Formula & Case & Method & Remark & Result \\
\hline
the reaction SiH2Cl2* → SiHCl2* + H* on Si-terminated CoSi2(111) precovered with 5.4 Co per nm² & 1.12 nm² cell & RPBE//rev-vdW-DF2 & an adsorbed state may be short-lived; it may split as it lands & forward barrier E_a,fwd, referenced to the adsorbed reactant 0.01 eV \\
surface reaction CO2* → CO* + O* over Al-terminated RuAl(100) with a preadsorbed CO density of 11.2 per nm² & supercell area of 1.07 nm² & r2SCAN+rVV10//rev-vdW-DF2 & the same calculation in rev-vdW-DF2 missed its lab check on clean surfaces' barriers; an adsorbed state may be short-lived; the layer rearranges into a higher form than its reference, and a lower one may exist; the top lies below the separated reactants or products & forward barrier E_a,fwd, referenced to the adsorbed reactant 0.69 eV \\
the reaction HfNF2* → HfF2* + N* on Hf/N-terminated HfN(100) & - & rev-vdW-DF2 & this method missed its lab check; the saddle has no imaginary mode on a rigid slab; a much lower path may exist & forward barrier E_a,fwd, referenced to the adsorbed reactant 2.90 eV \\
the reaction NH3* → NH2* + H* on Rh(211) precovered with 1.7 (EtCp) per nm² & 1.78 nm² cell & r2SCAN+rVV10//rev-vdW-DF2 & the same calculation in rev-vdW-DF2 missed its lab check on clean surfaces' barriers; the slab's lower magnetic state isn't used & forward barrier E_a,fwd, referenced to the adsorbed reactant 0.93 eV; E_TS − E(separately adsorbed products) 1.43 eV \\
reaction Al(N(CH3)2)3* → Al(N(CH3)2)2* + N(CH3)2* on Al-terminated θ-CuAl2(001) precovered with 2.2 hfac per nm² & 1.83 nm² cell, hfac: hexafluoroacetylacetonate & r2SCAN+rVV10//rev-vdW-DF2 & the same calculation in rev-vdW-DF2 missed its lab check on clean surfaces' barriers; the surface itself rearranges; the layer rearranges into a higher form than its reference, and a lower one may exist; the layer has a lower arrangement that the search missed; the search may have missed a lower arrangement of the layer & forward barrier E_a,fwd, referenced to the adsorbed reactant 1.69 eV \\
Ta(CH3)3Cl2(ads) → Ta(CH3)3Cl(ads) + Cl(ads) on Si-terminated TaSi2(10-12), CH3-precovered at 6.5 nm⁻² & supercell area of 1.53 nm² & optB88-vdW//rev-vdW-DF2 & the same calculation in rev-vdW-DF2 missed its lab check on clean surfaces' barriers; the surface itself rearranges; the saddle has no imaginary mode on a rigid slab; the layer rearranges into a higher form than its reference, and a lower one may exist & forward barrier E_a,fwd, referenced to the adsorbed reactant 1.96 eV \\
conversion of adsorbed BH3 to adsorbed BH2 plus adsorbed hydrogen on Ru(0001) covered beforehand by 1.3 hfac per nm² & 1.59 nm² cell, hfac: hexafluoroacetylacetonate & r2SCAN+rVV10//rev-vdW-DF2 & the same calculation in rev-vdW-DF2 missed its lab check on clean surfaces' barriers & forward barrier E_a,fwd, referenced to the adsorbed reactant 0.29 eV; E_TS − E(separately adsorbed products) 0.22 eV \\
cleavage of iodine from surface-bound Al(CH2CHCH2)I2, with Al(CH2CHCH2)I and I both staying adsorbed, on Ni2Al3(10-11) terminated by aluminum & - & optB88-vdW//rev-vdW-DF2 & the same calculation in rev-vdW-DF2 missed its lab check & forward barrier E_a,fwd, referenced to the adsorbed reactant 0.41 eV; energy of the activated complex relative to the reactant in the gas phase -2.95 eV \\
dissociation of adsorbed SiCl4 into adsorbed SiCl3 and adsorbed Cl on Ni-terminated δ-Ni2Si(100), axes ordered b < a < c, at a CO precoverage of 5.7 nm⁻² & supercell area of 1.05 nm² & optB88-vdW//rev-vdW-DF2 & the same calculation in rev-vdW-DF2 missed its lab check on clean surfaces' barriers; the layer rearranges into a higher form than its reference, and a lower one may exist & forward barrier E_a,fwd, referenced to the adsorbed reactant 0.68 eV \\
MoP(PF3)* → Mo(PF3)* + P* on the Mo/N-terminated β-Mo2N(001) surface & - & optB88-vdW//rev-vdW-DF2 & the same calculation in rev-vdW-DF2 missed its lab check; the saddle has no imaginary mode on a rigid slab; the barrier may be too low, as DFT didn't follow the whole path & forward barrier E_a,fwd, referenced to the adsorbed reactant 0.87 eV \\
SiCl4* → SiCl3* + Cl* on Ni/Si-terminated NiSi(111) with 6.9 Cl/nm² preadsorbed & supercell area of 1.16 nm² & optB88-vdW//rev-vdW-DF2 & the same calculation in rev-vdW-DF2 missed its lab check on clean surfaces' barriers; the saddle has no imaginary mode on a rigid slab; the saddle is mainly another motion than the bond's breaking & forward barrier E_a,fwd, referenced to the adsorbed reactant 2.07 eV; energy of the activated complex relative to the reactant in the gas phase 1.55 eV; change in apparent activation energy relative to the clean surface, both measured from the gas phase 1.52 eV \\
CHCHCC* → CHCC* + CH* on Si/Ti-terminated Ti5Si3(0001) & - & optB88-vdW//rev-vdW-DF2 & the same calculation in rev-vdW-DF2 missed its lab check; the program warned about an electronic state; a much lower path may exist & forward barrier E_a,fwd, referenced to the adsorbed reactant 1.66 eV \\
acac loss from adsorbed Ir(CH2CH)(acac), giving Ir(CH2CH)* + acac*, on Ir(100) & acac: acetylacetonate & RPBE//rev-vdW-DF2 & - & forward barrier E_a,fwd, referenced to the adsorbed reactant 0.72 eV \\
decomposition of surface-bound Mo(CH2CHCHCH2)3 to surface-bound Mo(CH2CHCHCH2)2(CH2CHCCH2) and hydrogen adatom on Mo(110) & - & optB88-vdW//rev-vdW-DF2 & the same calculation in rev-vdW-DF2 missed its lab check; the barrier may be far too high, as the path may not begin at the reactant's lowest pose & forward barrier E_a,fwd, referenced to the adsorbed reactant 0.90 eV \\
TiCl4(ads) → TiCl3(ads) + Cl(ads) on Al-terminated Al3Ti(110), CH3-precovered at 7.1 nm⁻² & supercell area of 1.4 nm² & RPBE//rev-vdW-DF2 & the layer has a lower arrangement that the search missed; the surface itself rearranges; the layer rearranges into a higher form than its reference, and a lower one may exist; the search may have missed a lower arrangement of the layer; the layer is metastable; getting through the layer probably has a higher barrier; only an estimate, as no saddle converged; the reactant is unbound in this method, so this means little & forward barrier E_a,fwd, referenced to the adsorbed reactant 2.47 eV \\
BH2OC(CH3)(CHC(CH3)(O))* → acac* + BH2* on Co(0001) & acac: acetylacetonate & rev-vdW-DF2 & this method missed its lab check; a lower, chelated state may have been missed & forward barrier E_a,fwd, referenced to the adsorbed reactant 0.86 eV \\